the gas-phase reaction Ge(vinyl)4 → GeH(vinyl)3 + C2H2 was studied in transition-state theory on ωB97M-V//PBE0-D3(BJ) (remark: not checked against measurements; a lower saddle may have been missed), where its log10(k∞/s⁻¹) at 200 °C equals -27.1, its log10(k∞/s⁻¹) at 300 °C equals -20.0 and its log10(k∞/s⁻¹) at 400 °C equals -15.0.